compound  space group  system  theory  remark  ΔE_sub [eV]
SrCa₃Cu₄  #156  Sc substituting for Ca (site 3 of 3), sublattice concentration 1/12  HSE06  -  0.53
Mg3AuZn2  P4/mmm  Cd substituting for Zn, 1 in 8  PBEsol  -  -0.04
AlNbCN  #156  O substituting for C, sublattice concentration 1/9  HSE06  -  -4.34
tetragonal Pt₃Al  #127  W substituting for Pt (site 3 of 3), sublattice concentration 1/24  SevenNet-l3i5 (machine-learned potential)  -  0.24
MgIn7  Fm-3m  Ca substituting for Mg, 1 in 4  PET-OMAD-S (machine-learned potential)  -  -1.11
L12 TiPt3  Pm-3m  Sc substituting for Ti, 1 in 8  r²SCAN  doubtful  -1.27
Ta4FeP  P4/mcc  Ni substituting for Fe, 1 in 4  PET-OMat-S (machine-learned potential)  -  -0.30
Ag4Mn3Te8  R-3m  Bi substituting for Mn, 1 in 6  r²SCAN  -  1.01